Simulation summary

Q: What does vdW-DF-C09 give for a substitutional Sr impurity at the Ca site (Sr(Ca)) in Ca₂RuIr₃Si₄ (P-4m2, No. 115) (1 of 8 replaced) (remark: doubtful: it includes the strain energy of another functional's geometry)?
A: The energy of substitution is 0.26 eV.

Task: estimate the MACE-MPA-0 (machine-learned potential) result for a neutral Ga antisite on the P site (Ga(P)) (site 2 of 2) in GaAl₅P₃Sb₃ (Pmm2, No. 25) (relative to the pure elements, supercell of 24 atoms).
Answer: E_f 2.00 eV

Q: What does r2SCAN give for Hf₂CoCu (P4/mmm, No. 123)?
A: The spin polarization P close to the Fermi level is 14.18 % and the largest on-site spin moment is 1.451 μ_B.

Task: estimate the HSE03 result for IrCoGe4 (P4/mmm).
Answer: density of states within about 0.4 eV of the Fermi energy 0.318 states/eV per atom

Q: What does HSE12 give for the (11-20) surface of Ag4CuIn (P3m1) (4.4 Å film) (remark: doubtful)?
A: The density of states within about 0.2 eV of the Fermi energy is 0.237 states/eV per atom.

Task: estimate the r2SCAN+D4 result for MgZn2F6 (P-31m).
Answer: electron effective mass m* 0.50 m_0

Task: estimate the HSE12 result for the (0 1 0) face of Ga₄NP₂As (Cm, No. 8) (3.7 Å slab).
Answer: calculated bandgap energy 3.36 eV

Task: estimate the PBEsol result for a neutral Mg antisite on the Ag site (Mg(Ag)) in MgAgF₄ (P2₁/c, No. 14) (relative to the pure elements, supercell of 24 atoms).
Answer: E_f -7.11 eV

Task: estimate the r2SCAN+SOC result for LaCuGa (P-62m, No. 189) (remark: doubtful: it includes the strain energy of another functional's geometry).
Answer: heat of formation -0.45 eV atom⁻¹

Q: What does TM give for a neutral Se antisite on the Te site (Se(Te)) (4-fold site) in BaTeSe (Imm2, No. 44) (relative to the pure elements, supercell of 36 atoms) (remark: doubtful: it includes the strain energy of another functional's geometry)?
A: The E_f is 0.28 eV.

Q: What does MS-PBEl give for the (1 0 0) face of WPt₃ (Pmmn, No. 59) (9.1 Å slab) (remark: doubtful: it includes the strain energy of another functional's geometry)?
A: The E_surf is 2.13 J/m^2.

Task: estimate the LDA result for the (0 0 1) face of Ti₃Zn₂N (P4₁32, No. 213) (6.8 Å slab) (remark: doubtful: it includes the strain energy of another functional's geometry).
Answer: E_surf 2.50 J/m^2

Q: What does SevenNet-l3i5 (machine-learned potential) give for LaRhSn (P-62m, No. 189)?
A: The average volume per atom is 23.3 A^3/atom.

Q: What does PET-OMat-S (machine-learned potential) give for Ba₄SnS₅ (I4/m, No. 87)?
A: The B0 is 42 GPa.

Task: estimate the LDA result for AlB2-type NbB2 (P6/mmm).
Answer: density of states within about 0.4 eV of the Fermi energy 0.332 states/eV per atom

Q: What does r2SCAN give for GdCo2B2 (I4/mmm)?
A: The heat of formation is -0.50 eV atom⁻¹.